Computed values

Calculations on HfO3Zn (R-3) with hybrid DFT (HSE06) yield a calculated direct band gap of 5.99 eV.
Calculations on Gd4C2H2Se (R3m) with DFT (r2SCAN) yield a formation energy per atom of -0.8 eV/atom.